Simulation summary

CuBiSF<sub>2</sub>(110) surface (space group Cmcm), film 3.7 angstroms in thickness by HSE06 => ionization energy 6.50 eV
Fe<sub>2</sub>Rh<sub>3</sub>Cu(10-10) surface (space group P-3m1), film 7.2 angstroms in thickness by PBEsol (remark: doubtful: the cells may differ in a second way, such as a distortion that only some of them made, so their differences needn't come from the stated change) => surface energy γ 2.42 J/m2
Ta2IrAl3 (space group P63/mmc), (10-10) surface, 8.9 Å film by r2SCAN => surface energy γ 2.00 J/m2
SnGeS2Se2 (space group P21/m), sheet, 3 layers by EV93 => harmonic average of the effective mass of holes over crystal directions 0.510 mₑ
ilmenite-type LiNbO<sub>3</sub> by DD-RSH-CAM => calculated largest energy gap near the Fermi level 6.920 eV, calculated HOMO-LUMO gap 6.920 eV; vs experimental value: LiNbO3 (R3c): optical gap 3.79 eV
Ta<sub>2</sub>GaC MAX phase (space group P6<sub>3</sub>/mmc), zirconium replacing tantalum, substituted fraction x = 1/16 by r²SCAN+rVV10 => near-Fermi-level density of states (DOS, window half-width ≈ 0.4 eV) 0.331 states/eV per atom
FePt<sub>4</sub>Ni<sub>3</sub>(100) surface (space group I4/mmm), film 7.6 angstroms in thickness by r2SCAN => magnetic moment per atom 0.98 Bohr magnetons per atom
Pt<sub>2</sub>Ag(10-10) surface (space group P-3m1), film 11.9 angstroms in thickness by optB88-vdW => near-Fermi-level density of states (DOS, window half-width ≈ 0.2 eV) 1.025 states/eV per atom
Sc<sub>3</sub>AuAl<sub>2</sub>(110) surface (space group P4/mmm), film 4.8 angstroms in thickness by PBEsol => near-Fermi-level density of states (DOS, window half-width ≈ 0.2 eV) 1.193 states/eV per atom
CsCl-type RuSi (space group Pm-3m), manganese replacing ruthenium, substituted fraction x = 1/16 by BEEF-vdW (remark: doubtful: it includes the strain energy of another functional's geometry) => substitution energy E<sub>sub</sub> 0.46 eV
Rb<sub>2</sub>CaCl<sub>2</sub>I<sub>2</sub>(100) surface (space group I4/mmm), film 5.3 angstroms in thickness by HSEsol => calculated E<sub>g</sub> 4.99 eV
U2Ir2Sn (space group P4/mbm), In substituting for Sn, 16.7% In by HSE06 => near-Fermi-level density of states (DOS, window half-width ≈ 0.4 eV) 0.548 states/eV per atom, spin polarisation near the Fermi level 22.57 %, total spin magnetic moment of the cell 25.77 μB, maximum local spin moment 1.906 μB
Te (space group P3121), In substituting for Te, 1 in 27 by PET-OMat-S+D3(BJ) (machine-learned potential) => substitution energy E<sub>sub</sub> -0.25 eV
Mo3Ni (space group Pm-3n), Pd substituting for Ni, 1 in 8 by r²SCAN+rVV10 => near-Fermi-level density of states (DOS, window half-width ≈ 0.4 eV) 1.026 states/eV per atom
SnGe<sub>7</sub>Se<sub>3</sub>Te<sub>5</sub> (space group Pm), neutral germanium-site vacancy (site 4 of 7), 32-atom cell, μ<sub>i</sub> = μ<sub>i</sub>(pure element) by vdW-DF-cx (remark: doubtful: it includes the strain energy of another functional's geometry) => formation enthalpy 0.81 eV
BaAg3Sn (space group I4mm), Cu substituting for Ag (5-fold site), 1 in 15 by r2SCAN => substitution energy E<sub>sub</sub> 0.30 eV